Calculated properties

Q: What does rev-vdW-DF2//r2SCAN+rVV10 give for Mo(C6H6)2 adsorbed on amorphous Si2N2O with 1.7 NH2, 3.4 OH and 3.4 NH per nm² (coverage 0.85 per nm², intact) (remark: not checked against measurements; one small patch, and a learned potential made the glass; the surface is metastable, as it has a lower form)?
A: The ΔE_ads (negative means binding) is -0.67 eV.

Task: estimate the TASK result for extra O atom at an interstitial site near the amorphous HfO2/amorphous InGaZnO4 interface (1.8 Å into the amorphous HfO2 from interface 1, bonded to 3 Hf at charge +2, bonded to 1 Ga + 2 Hf + 1 In at charge -2) (remark: one site in one model; shallow levels aren't counted; a charge that is stable in HSE06 wasn't tried in r2SCAN; the defect moves or rebonds away from this site; its depth differs with its charge).
Answer: lowest-formation-energy charge state with the Fermi level at the valence band edge of amorphous InGaZnO4 2 e and defect charge state with the Fermi level at the conduction band edge of amorphous InGaZnO4 -2 e

Q: What does CCSD(T)//ωB97X-D3(BJ) give for the gas-phase dissociation B(NMe3) → B + NMe3 (remark: not checked against measurements)?
A: The bond dissociation energy D_0 is 0.91 eV.

Task: estimate the HSE06 on r2SCAN geometries result for an O atom (bonded to 2 In and 2 Zn; 2.64 Å from the defect) at an O vacancy holding one H (charge -1; as H on metal; the missing O was bonded to 3 In; nearest metals In at 1.6 Å, In at 2.1 Å, In at 2.2 Å, Ga at 2.9 Å and Ga at 3.5 Å) in amorphous InGaZnO4 generated with a cooling rate of 3 K/ps (remark: such values missed their lab check; a learned potential made the glass; metals trap two of the electrons, and in HSE06 such forms are almost never as stable as charge +1).
Answer: ¹⁷O quadrupole coupling constant (C_Q) 1.48 MHz

Task: estimate the HSE06 on r2SCAN geometries result for Sn_Ga substitutional defect in the Ga core of a pure-edge Lomer dislocation in gallium(III) phosphide in F-43m (Burgers vector 1/2⟨110⟩, line along ⟨110⟩, glide plane (001), core structure: 5/7 ring, one defect per 15.4 Å of line) (remark: the same calculation in r2SCAN missed its lab check in Si; includes the potential of a charged line, which depends on the cell; the crystal between the cell's cores is strongly sheared).
Answer: dislocation binding energy of the defect with charge +1, positive if attractive 0.96 eV

Task: estimate the LAK on r2SCAN geometries result for an In atom (bonded to 5 O at 2.06 to 2.30 Å) in amorphous In-Zn oxide (In:Zn = 1:5) (defect-free, quenched sample 1) (remark: such values missed their lab check, which had only other elements; a learned potential made the glass).
Answer: quadrupole coupling constant C_Q of ¹¹⁵In -221 MHz

Q: What does DFT-r2SCAN give for an added Mg atom in a-Zr2Al2O7 (charge state q = +2, arithmetic mean over cells) (remark: a learned potential made the glass)?
A: The Bader net charge q_B of Mg at the initial site of the migration path is 1.75 e, the total spin magnetic moment at the initial NEB endpoint is 0 Bohr magnetons, the nearest-neighbour distance of Mg in the initial state of migration is 1.98 Å and the distortion energy of the amorphous matrix in the initial state of migration is 2.58 eV.

Task: estimate the DD-PBE0 on HSE06 geometries result for a nearest-neighbor H_{i}–v_{O} pair in HZO in Pc (polar orthorhombic phase, Hf and Zr in alternate (001) planes, charge -2, spin 1/2, on the O site with 1 Hf and 2 Zr at a mean 2.11 Å, about C1 symmetry, nucleus: O with 2 Hf at 2.02 to 2.08 Å and 1 Zr at 2.15 Å, 3.24 Å from the atom with the most spin).
Answer: isotropic hyperfine parameter a for ¹⁷O -9.10 MHz, ¹⁷O anisotropic hfi parameter (A∥ − a)/2 -4.82 MHz, oxygen-17 quadrupole coupling constant (QCC) 1.84 MHz and spin-up minus spin-down electron count in the atom's Voronoi cell 0.051 electrons

Task: estimate the LAK + Landauer transport result for asymmetric high-angle Σ27 GB in fcc Rh (35.4°) with (1 -4 1) and (-11 -4 5) terminating planes and interstitial C (site ranked 1 of 129 by stability with a machine-learned interatomic potential (1 = most stable), 1.09 solute atoms/nm²) (remark: the same calculation in r2SCAN missed its lab check on pure metals' clean boundaries).
Answer: added area-specific resistance vs. the undoped boundary 0.024 fΩ m², resistance–area product (RA) 0.456 fΩ m², electron reflection coefficient R (mean), (1 -4 1) side incidence 52.3 %, electron reflection coefficient R (mean), (-11 -4 5) side incidence 51.8 % and ballistic Landauer conductance per unit area 1.140 ×10¹⁵ S/m²

Task: estimate the DFT-r2SCAN result for the N_{i} defect in niobium metal in Im-3m (ground-state configuration, N adjacent to 6 Nb) (remark: rough, from a coarse k-mesh).
Answer: defect relaxation volume 7.3 Å^3

Task: estimate the r2SCAN+rVV10//rev-vdW-DF2 result for the surface reaction MoO2(NH3)Br(ads) → MoO2Br(ads) + NH3(ads) on Mo/N-terminated β-Mo2N(001) (remark: this method puts whole depositions too far uphill; the program warned about an electronic state).
Answer: energy of reaction with all species adsorbed separately -0.05 eV

Task: estimate the transition-state theory on CCSD(T)//PBE0-D3(BJ) result for the gas-phase reaction TiCl3(O2CH) → TiHCl3 + CO2 (remark: not checked against measurements).
Answer: log10 of the HPL rate constant k∞ in s⁻¹ at 200 °C -4.4, log10 of the HPL rate constant k∞ in s⁻¹ at 300 °C -1.3 and log10 of the HPL rate constant k∞ in s⁻¹ at 400 °C 0.9

Task: estimate the transition-state theory on optB88-vdW//r2SCAN+rVV10 result for the reaction [C2H3O2]* + HfCp2Cl2 → Cl* + [C2H3O2]Hf(C5H5)2Cl* (HfCp2Cl2 = dichlorobis(cyclopentadienyl)hafnium) at a full inhibitor layer of acetic acid (bound by AcOH → C2H3O2* + ½ H2; 7.6 per nm²) on bare Ru(0001) (1.57 nm² cell, gas at 10 Pa) (remark: not checked against measurements; from a constrained structure, not a true saddle; the final products' energy is unknown; with estimated vibrations).
Answer: log10(net TOF / s⁻¹) at 150 °C, without competing reactions -42.5, log10(net TOF / s⁻¹) at 250 °C, without competing reactions -34.8 and log10(net TOF / s⁻¹) at 350 °C, without competing reactions -29.6

Q: What does optB88-vdW//rev-vdW-DF2 give for WCl6* + SiH3* → WCl5* + SiH3Cl* on W(110) (remark: the same calculation in rev-vdW-DF2 missed its lab check; close to its periodic image, so may depend on the cell's size; only an estimate, as no saddle converged; further bonds break past the saddle)?
A: The activation energy relative to the separately adsorbed reactants is 0.42 eV.

Task: estimate the RPBE//r2SCAN+rVV10 result for the etch step *AlF3 + HCl(g) → *AlF3-Cl + H (on 1 O) (HCl splitting its H-Cl bond) on fluorinated α-Al2O3(0001), with 15.3 bridging F per nm² (1.37 nm² cell) (remark: not checked against measurements; a lower path may exist; a surface atom is also pulled from its site; the reacting atom has left the lattice).
Answer: barrier height for the reverse reaction 4.54 eV

Task: estimate the DFT-r2SCAN result for a Zn atom (bonded to 5 O at 1.94 to 2.21 Å) in a-InGaZnO (In:Ga:Zn = 1:1:4) (melt-quench model no. 3, without defects) (remark: such values missed their lab check; a learned potential made the glass).
Answer: C_Q(⁶⁷Zn) 18.2 MHz and EFG asymmetry parameter η 0.40